First-principles data

Q: What does DFT (LDA) give for the (11-20) facet of MoZrN2 in P-6m2 (d_slab = 7.3 Å)?
A: The DOS near EF (about ±0.2 eV) is 0.613 states/eV per atom.

Q: What does PBE+D3(BJ) give for the (100) facet of Al3CuLa in I4mm (d_slab = 6.5 Å)?
A: The DOS near EF (about ±0.2 eV) is 0.615 states/eV per atom.

Q: What does PBE+D3(BJ) give for a nanosheet of VTiTe4 in P2/m (1-layer)?
A: The DOS near EF (about ±0.2 eV) is 0.558 states/eV per atom, the near-EF spin polarization is 30.29 % and the largest local spin magnetic moment μ_spin is 1.287 μB.

Task: estimate the DFT-PBEsol result for the (11-20) facet of Si2CGe in P3m1 (d_slab = 5.1 Å).
Answer: DOS near EF (about ±0.2 eV) 0.434 states/eV per atom

Q: What does DFT-PBE give for the (001) surface of CuSe2 in Pa-3 (9.1 Å film)?
A: The DOS near EF (about ±0.2 eV) is 0.673 states/eV per atom.

Q: What does DFT-r2SCAN give for the (11-20) facet of Al2NbTi3C2 in P3m1 (d_slab = 6.1 Å)?
A: The DOS near EF (about ±0.2 eV) is 0.559 states/eV per atom.

Task: estimate the DFT-PBE result for the (100) facet of Sn2Ti3Sb2 in C2/m (d_slab = 13.1 Å).
Answer: DOS near EF (about ±0.2 eV) 1.071 states/eV per atom

Task: estimate the PBE+D3 result for the (10-10) facet of Al2Zn in P-3m1 (d_slab = 9.7 Å).
Answer: DOS near EF (about ±0.2 eV) 0.370 states/eV per atom

Task: estimate the PW91 result for the (11-20) surface of RuIr in R-3m (8.1 Å film).
Answer: DOS near EF (about ±0.2 eV) 1.356 states/eV per atom

Task: estimate the DFT-PBEsol result for the (0001) facet of elemental silver (Ag) in R-3m (d_slab = 4.7 Å).
Answer: DOS near EF (about ±0.2 eV) 0.291 states/eV per atom

Task: estimate the DFT-PBEsol result for the (110) facet of L10 iron palladium (d_slab = 3.8 Å).
Answer: DOS near EF (about ±0.2 eV) 1.004 states/eV per atom, near-EF spin polarization -66.39 % and largest local spin magnetic moment μ_spin 3.034 μB

Task: estimate the DFT-PBEsol result for a (11-20) surface slab of strontium disilicide (SrSi2) (approx. thickness 10 Å, La instead of the outermost Sr).
Answer: DOS near EF (about ±0.2 eV) 0.415 states/eV per atom